Li2SO4·H2O (P21)
functional: revPBE+D3
remark: of the electrons alone, at long wavelengths
refractive index n: 1.51
birefringence magnitude: 0.0362
experimental value: refractive index = 1.4485 (single crystal, at 1530 nm, least principal value, 298 K), size of the birefringence = 0.024 (single crystal, at 1064 nm)

CaWO4 (I41/a)
functional: HSE06+D3
remark: of the electrons alone, at long wavelengths
refractive index n: 1.87
birefringence magnitude: 0.0116
experimental value: refractive index = 1.92 (tetragonal, anisotropic), size of the birefringence = 0.016 (scheelite, at 589 nm, natural)

PbHfO3 (Pbam)
functional: GGA-PBE
remark: of the electrons alone, at long wavelengths
refractive index n: 2.45
birefringence magnitude: 0.0520

orthorhombic perovskite LaGaO3
functional: revPBE
remark: of the electrons alone, at long wavelengths
refractive index n: 2.25
birefringence magnitude: 0.0284

perovskite RbMnF3
functional: BLYP
remark: of the electrons alone, at long wavelengths
refractive index n: 1.62
birefringence magnitude: 0.000
experimental value: refractive index = 1.478 (at 589 nm)

tetragonal rutile SnO2, at the r2SCAN+D4 geometry
functional: r²SCAN
remark: of the electrons alone, at long wavelengths
refractive index n: 2.02
birefringence magnitude: 0.0861
experimental value: refractive index = 2.006 (rutile), size of the birefringence = 0.097 (cassiterite (rutile), at 589 nm)

chalcopyrite CdSiAs2 (I-42d)
functional: B3LYP
remark: of the electrons alone, at long wavelengths
refractive index n: 3.34
birefringence magnitude: 0.00381

ZrO2 (P42/nmc), on the r2SCAN+D4 structure
functional: r²SCAN
remark: of the electrons alone, at long wavelengths
refractive index n: 2.25
birefringence magnitude: 0.128
experimental value: ZrO2 (baddeleyite, P21/c): size of the birefringence = 0.07 (single crystal, at 589 nm); ZrO2 (tetragonal, P42/nmc): refractive index = 2.05 (film, visible region, approximate)

alpha-Al2O3 (R-3c)
functional: GGA-PBE
remark: of the electrons alone, at long wavelengths
refractive index n: 1.81
birefringence magnitude: 0.00938
experimental value: refractive index = 1.7 (sapphire, infrared window), size of the birefringence = 0.008 (corundum, ruby and sapphire varieties)

Bi2O2Se (I4/mmm), on the r2SCAN+D4 structure
functional: r²SCAN
remark: of the electrons alone, at long wavelengths
refractive index n: 3.31
birefringence magnitude: 0.417

Na2W2O7 (Cmce), on the r2SCAN+D4 structure
functional: r²SCAN
remark: of the electrons alone, at long wavelengths
refractive index n: 1.77
birefringence magnitude: 0.200

K2Mo2O7 (P-1)
functional: BLYP
remark: of the electrons alone, at long wavelengths
refractive index n: 1.75
birefringence magnitude: 0.227

InI (Cmcm)
functional: GGA-PBE
remark: of the electrons alone, at long wavelengths
refractive index n: 2.89
birefringence magnitude: 0.150

Ca2ZnSi2O7 (P-421m)
functional: PBE+D3
remark: of the electrons alone, at long wavelengths
refractive index n: 1.75
birefringence magnitude: 0.0103
experimental value: refractive index = 1.669 (hardystonite, at 589 nm, in the basal plane)

rutile TiO2 (P42/mnm)
functional: r²SCAN
remark: of the electrons alone, at long wavelengths
refractive index n: 2.64
birefringence magnitude: 0.230
experimental value: refractive index = 2.58 (rutile, single crystal, at 633 nm), size of the birefringence = 0.2871 (rutile, single crystal, at 589 nm, positive uniaxial)

spinel CdCr2O4 (Fd-3m), on the r2SCAN+rVV10 structure
functional: HSE
remark: on the structure from r²SCAN+rVV10, of the electrons alone, at long wavelengths
refractive index n: 2.11
birefringence magnitude: 0.000